Simulation summary

formula & space group & case & theory & result \\
\hline
ordered Hf$_{0.5}$Zr$_{0.5}$O$_{2}$ & P-4m2 & +1.6% strain along [110], no Poisson relaxation & GGA-PBE & total energy per atom referenced to zero strain 3.714 meV/atom; stress along the uniaxial loading direction (positive for tension) 6.920 GPa \\
CdSeO$_{4}$ (cadmium selenate) & Cmcm & uniaxial strain ε = +2.25% along [100] & SevenNet-l3i5 (machine-learned potential) & total energy per atom referenced to zero strain 1.909 meV/atom; stress along the uniaxial loading direction (positive for tension) 1.769 GPa \\
ordered W$_{0.5}$Mo$_{0.5}$S$_{1.75}$Se$_{0.25}$ & Pm & (001)-plane biaxial strain: -1.5% & MACE-MPA-0+D3(BJ) (machine-learned potential) & total energy per atom referenced to zero strain 8.714 meV/atom; average of the two in-plane principal stresses (tension taken as positive) -5.316 GPa \\
cubic lutetium dihydride & - & (110)-plane biaxial strain: +0.75% & PET-OMAD-S (machine-learned potential) & total energy per atom referenced to zero strain 1.052 meV/atom; average of the two in-plane principal stresses (tension taken as positive) 2.377 GPa \\
ScNbC$_{2}$ & R-3m & (0001)-plane biaxial strain: -0.5% & SevenNet-0 (machine-learned potential) & total energy per atom referenced to zero strain 0.688 meV/atom; average of the two in-plane principal stresses (tension taken as positive) -1.827 GPa \\
In3GaSe2S2 & P3m1 & -1.5% biaxial strain in the (0001) plane & PBE+D3(BJ) & total energy per atom referenced to zero strain 3.782 meV/atom; average of the two in-plane principal stresses (tension taken as positive) -1.403 GPa \\
AgNbS$_{3}$ & R3c & uniaxial strain ε = +1.2% along [1-100] & GGA-PBEsol & total energy per atom referenced to zero strain 0.388 meV/atom; stress along the uniaxial loading direction (positive for tension) 0.686 GPa \\
CuAu-I ordered GaInAs2 & P-4m2 & -0.5% biaxial strain in the (001) plane & r²SCAN & total energy per atom referenced to zero strain 0.443 meV/atom; average of the two in-plane principal stresses (tension taken as positive) -0.494 GPa \\